Formula  Case  Functional  Re-Br distance (center to ligand) [Å]  Br-Re-Br angle [degrees]
gaseous ReBr2⁺  quintet, cation of: rhenium dibromide  ωB97X-D3(BJ)  2.294  118